DFT results

Within r2SCAN, AuSiAs [R3m] (temperature: 300) is found to have a LTC in the direction of easiest heat flow at 300 K from the phonon Boltzmann equation at the r2SCAN level of 17.48 W/m·K, a directionally averaged lattice thermal conductivity κl at 300 K for a monoisotopic composition (Peierls–Boltzmann equation, r2SCAN) of 13.46 W/m·K, a 4ph scattering rate Γ_4ph normalised by the total rate for heat-carrying modes at 300 K (BTE with r2SCAN force constants) of 27.4 %, a phonon mean free path at which the normalized cumulative κL reaches 0.5 (BTE with r2SCAN, T = 300 K) of 34.8 nm, a phononic thermal conductivity κph parallel to the crystallographic a axis at 300 K from the BTE at the r2SCAN level of 11.38 W/m·K and a lattice thermal cond. κ_latt ∥ b (T = 300 K, r2SCAN, Boltzmann eq.) of 11.38 W/m·K.